Computed values

In5N2PAs2 (Imm2), (100) surface, 3.9 Å film
functional: SevenNet-0 (machine-learned potential)
E_surf: 0.41 J m⁻²

(11-20) CaAlAsO surface (#186), 3.9 Å film
functional: DFT-PBEsol
E_surf: 0.78 J m⁻²

(001) Ta2NiGe surface (#11), 13.1 Å film
functional: r²SCAN+rVV10
E_surf: 2.80 J m⁻²

(100) Mn2FeCo surface (#119), 6.9 Å film
functional: MEAM (force field)
E_surf: 1.88 J m⁻²

(100) ordered Cd0.6Zn0.4S surface (#5), 8.9 Å film
functional: DFT (LDA)
remark: doubtful: it includes the strain energy of another functional's geometry
E_surf: 1.06 J m⁻²

(100) FrAgS surface (#63), 10.7 Å film
functional: DFT-PBEsol
E_surf: 0.15 J m⁻²

(110) TlInF3 surface (#12), 4.2 Å film
functional: DFT-PBEsol
E_surf: 0.19 J m⁻²

V2RhC (P63/mmc), (11-20) surface, 4.2 Å film
functional: DFT (LDA)
remark: doubtful: it includes the strain energy of another functional's geometry
E_surf: 3.45 J m⁻²